- β-Si3N4(0001) with 6.0 NH2 and 6.0 NH per nm², reaction N-H* + SiH3(NMe2) → N-SiH3* + HNMe2 (first ligand exchange), 1.50 nm² cell: r2SCAN+rVV10 ZPVE correction to ΔE‡ referenced to the adsorbed reactants -0.08 eV, change in zero-point energy from the separated reactants to the transition state -0.05 eV, ΔZPE of adsorption prior to reaction 0.03 eV, reaction zero-point energy change ΔZPE (infinitely separated reactants to infinitely separated products) 0.02 eV
- purple plague (Al₂Au) (Fm3̄m): PBEsol + Boltzmann transport (remark: the same calculation in r2SCAN missed its lab check) electron mean free path at 295 K, ρλ/ρph 17.6 nm, current-weighted electron mean free path at 295 K 19.0 nm
- tetragonal Ni₂HfSi₂ (I4/mmm): RPBE + Boltzmann transport (remark: the same calculation in r2SCAN missed its lab check) ρph along the a axis at 295 K 16.8 uOhm cm, phonon-limited electrical resistivity along c at 295 K 9.11 uOhm cm, directionally averaged electron-phonon resistivity at 295 K 13.1 uOhm cm
- the gas-phase reaction SeH(NHtBu) → Se + tBuNH2: r2SCAN-D4//PBE0-D3(BJ) (remark: not checked against measurements; the products need a change of spin) ΔH^‡(298 K), single step 130.3 kJ/mol
- the reaction CN* → C* + N* on Si/Ti-terminated C54-TiSi2(131) (axes a < b < c): harmonic transition-state theory on rev-vdW-DF2 (remark: this method missed its lab check on barriers) base-10 logarithm of the forward reaction rate constant in s⁻¹ at 200 °C -1.7, base-10 logarithm of the forward reaction rate constant in s⁻¹ at 300 °C 0.9, base-10 logarithm of the forward reaction rate constant in s⁻¹ at 400 °C 2.7
- tetragonal ordered Ge₀.₂₅Si₀.₇₅ (P4̄m2), yttrium-for-silicon substitution, an ordered alloy, on the 2g site with 2 Si + 2 Ge neighbours at a mean 2.38 Å: r2SCAN with HSE06 band edges (remark: a charge may not be stable; this method missed its lab check on levels) zero-phonon energy for electron capture at a centre of charge 0 0.54 eV
- surface reaction WOF₄_ads → WF₄_ads + O_ads on single-crystal W(110): harmonic transition-state theory on optB88-vdW//rev-vdW-DF2 (remark: the same calculation in rev-vdW-DF2 missed its lab check on barriers) base-10 logarithm of the forward reaction rate constant in s⁻¹ at 200 °C 10.8, base-10 logarithm of the forward reaction rate constant in s⁻¹ at 300 °C 11.1, base-10 logarithm of the forward reaction rate constant in s⁻¹ at 400 °C 11.3, log10 of the reverse rate constant in s⁻¹ at 300 °C, per site at unit coverages 2.7, log10 γ at 300 °C, γ = reaction probability per gas-surface collision 0.0
- Si₀.₅Ge₀.₅(100)-(2×1) with the single dangling bond of every dimer atom passivated by H, band of the antisymmetric C-H stretch of CH3 bonded to Si (6 modes per cell) at the reacting site after the step Si-H* + SiMe3(NMe2) → Si-SiMe3* + HNMe2, 1.2 nm² cell: rev-vdW-DF2 (remark: one random arrangement of the alloy; the product may have lower forms) d_avg of the bonds involved in the stretching mode 1.103 Å